We ran DFT-r2SCAN on Si-site Co at the symmetric tilt grain boundary with (114) boundary plane and [11̄0] tilt axis in C11b MoSi₂ (Si substitutional site, 2.6 Å off the boundary plane, 1 solute/0.81 nm²) (remark: not checked against measurements) and found that its segregation energy from a substitutional site in bulk MoSi2 (negative if bound) is -0.86 eV. When Si substituting for Mo at the coincidence interface of tetragonal MoSi2(110) with Ru(0001) (substituting on the most open Mo site, one antisite atom per 1.24 nm², matched at 7:19 surface cells, rotated by 4.2°, Ru strained by 1.6% and 1.3%) is calculated with DFT-r2SCAN (remark: not checked against measurements; an idealized interface, with no sites tried inside the Ru; a lower structure may exist; a lower, rearranged form isn't counted), the segregation energy from a substitutional site in bulk MoSi2 (negative if bound) is -3.52 eV. When B substituting for Si at the coincidence interface of tetragonal MoSi2(110) with bcc Ta(110) (substituting for Si 0.3 Å from the interface plane, one solute atom per 1.06 nm², matched at 3:7 surface cells, rotated by 24.7°, Ta strained by 1.4% and -3.1%) is calculated with DFT-r2SCAN (remark: not checked against measurements; an idealized interface, with no sites tried inside the Ta; the solute relaxes over 1 Å off that site), the segregation energy from a substitutional site in bulk MoSi2 (negative if bound) is -0.23 eV. When Al substituting for Mo at the coincidence interface of tetragonal MoSi₂(110) with Ta-terminated WC-type TaN(0001) (Mo replaced by a solute atom 3.4 Å from the interface, coverage one solute per 0.71 nm², 4 and 9 surface cells matched, relative rotation 0.1°, TaN strained 2.8% and 2.5%) is calculated with DFT-r2SCAN (remark: not checked against measurements; an idealized interface, with no sites tried inside the TaN), the segregation energy from a substitutional site in bulk MoSi2 (negative if bound) is -0.41 eV. When Mn substituting for Si at the coincidence interface of tetragonal MoSi2(110) with Ti-terminated TiN(111) (substituting for Si 3.4 Å from the interface plane, one solute atom per 0.71 nm², matched at 4:9 surface cells, rotated by 0.1°, TiN strained by 0.9% and 0.6%) is calculated with DFT-r2SCAN (remark: not checked against measurements; an idealized interface, with no sites tried inside the TiN), the segregation energy from a substitutional site in bulk MoSi2 (negative if bound) is 0.07 eV. When carbon substituted on an Si site at the coincidence interface of tetragonal MoSi₂(110) with titanium(0001) (most open Si site substituted, 1 solute/0.71 nm², supercell of 4:9 surface cells, relative rotation 0.1°, strain in Ti 2.8% and 2.5%) is calculated with DFT-r2SCAN (remark: not checked against measurements; an idealized interface, with no sites tried inside the Ti; a lower structure may exist; a lower, rearranged form isn't counted; the solute relaxes over 1 Å off that site), the segregation energy from a substitutional site in bulk MoSi2 (negative if bound) is -1.70 eV.